* O interstitial near the amorphous Al₂O₃/amorphous InGaZnO₄ interface, within amorphous InGaZnO₄, 2.3 Å off interface 1, attached to 2 O in charge state q = +2, to 2 Ga and 1 Zn in charge state q = -2: DFT-HSE06 (remark: one site in one model; the defect moves or rebonds away from this site; not converged with the cell's size; this method missed its lab check) effective correlation energy U_eff at charge state 0 1.16 eV
* peroxide defect formed by hole self-trapping (charge state +2) in a-InGaZnO₄ (cooling rate 270 K/ps), on atoms within a few Å of an O site at the top of the valence band, originally bonded to Zn at 1.95 Å, In at 2.10 Å, Ga at 2.12 Å, Ga at 2.13 Å: DD-PBE0 (remark: a learned potential made the glass; not checked against measurements, and a related check on crystals missed; a single hole may be bound too weakly; one site in one model; includes a lasting rearrangement of the glass) effective Hubbard correlation energy U of the defect -0.27 eV
* self-trapped holes (a peroxide at charge +2) in amorphous In-Ga-Zn oxide (In:Ga:Zn = 5:1:3), on atoms within a few Å of an O site at the top of the valence band, originally bonded to Zn at 1.90 Å, Zn at 1.94 Å, Zn at 1.95 Å, In at 2.64 Å: HISS (remark: a learned potential made the glass; not checked against measurements, and a related check on crystals missed; a single hole may be bound too weakly; one site in one model) effective Hubbard correlation energy U of the defect -0.64 eV
* O vacancy near the interface of m-ZrO₂(001) on a-SiO₂, d = 1.5 Å from interface 1 into the monoclinic ZrO₂ layer, site with 3 Zr nearest neighbours: DFT-r2SCAN (remark: one site in one model; the same calculation in HSE06 missed its lab check) effective correlation energy U_eff at charge state 0 0.87 eV, effective correlation energy U_eff at charge state -1 0.51 eV